{"compound": "triclinic ScAu3O6", "space_group": "P-1, no. 2", "system": "Pb(Au) defect (site 2 of 3), 16.7% Pb doping", "method": "r2SCAN", "length of lattice vector a [angstrom]": 4.407, "b [angstrom]": 5.851, "lattice parameter c [angstrom]": 5.844, "average bond length at the dopant site (4 nearest neighbors) [angstrom]": 2.215, "ΔV_atom/V_atom [%]": 3.381}